{"compound": "Hf2ScLiO6", "space_group": "R3", "system": "Co dopant on a Li site (Co_Li), 1 out of 4", "method": "TM", "net spin moment of the cell [μB]": 2, "largest spin moment on one atom [μB]": 1.942}
{"compound": "MnBi2ZnO6", "space_group": "R3", "system": "Al dopant on a Zn site (Al_Zn), 1 out of 4", "method": "r2SCAN+rVV10", "net spin moment of the cell [μB]": 13, "largest spin moment on one atom [μB]": 3.386}
{"compound": "aluminium nitride", "space_group": "R3m", "system": "neutral Al-site vacancy (V_Al) (site 1 of 5), 70 atoms/cell", "method": "optB86b-vdW", "net spin moment of the cell [μB]": 2.998, "largest spin moment on one atom [μB]": 0.425}
{"compound": "PtHfSr2O6", "space_group": "C2/m", "system": "Bi dopant on a Hf site (Bi_Hf), 1 out of 4", "method": "rev-vdW-DF2", "net spin moment of the cell [μB]": 0.919, "largest spin moment on one atom [μB]": 0.085}
{"compound": "zircon-type hafnium(IV) silicate", "system": "Zn dopant on a Si site (Zn_Si), 1 out of 8", "method": "r2SCAN+rVV10", "net spin moment of the cell [μB]": 2, "largest spin moment on one atom [μB]": 0.321}
{"compound": "POF", "space_group": "P2_1", "system": "neutral F-site vacancy (V_F), 36 atoms/cell", "method": "BEEF-vdW", "net spin moment of the cell [μB]": 1, "largest spin moment on one atom [μB]": 0.373}
{"compound": "Mn2SCl2", "space_group": "C2/m", "system": "Cr dopant on a Mn site (Cr_Mn), 1 out of 12", "method": "DFT-LDA", "net spin moment of the cell [μB]": 1, "largest spin moment on one atom [μB]": 4.413}
{"compound": "Ga2Si2O7", "space_group": "C2/m", "system": "Pb dopant on a Ga site (Pb_Ga), 1 out of 8", "method": "r2SCAN+rVV10", "net spin moment of the cell [μB]": 1, "largest spin moment on one atom [μB]": 0.210}
{"compound": "orthorhombic MgSiN2", "space_group": "Pna21", "system": "Mn substituting for Mg, 1 in 8", "method": "v2-sregTM", "net spin moment of the cell [μB]": 4.985, "largest spin moment on one atom [μB]": 4.262}
{"compound": "barium nickel trioxide", "space_group": "P6_3mc", "system": "vanadium dopant on a Ni site, 1 out of 6", "method": "GGA-PBEsol", "net spin moment of the cell [μB]": 1, "largest spin moment on one atom [μB]": 0.577}
{"compound": "Re6Cs4Se13", "space_group": "C2/c", "system": "Os dopant on a Re site (Os_Re) (site 2 of 3), 1 out of 12", "method": "AM05", "remark": "doubtful: the run may have ended in a false, metastable or unconverged electronic or spin state", "net spin moment of the cell [μB]": 0.000, "largest spin moment on one atom [μB]": 0.001}
{"compound": "β-nickel diphosphate", "system": "neutral O-site vacancy (V_O) (site 1 of 3), 33 atoms/cell", "method": "N12", "remark": "not the ground state", "net spin moment of the cell [μB]": 12, "largest spin moment on one atom [μB]": 1.584}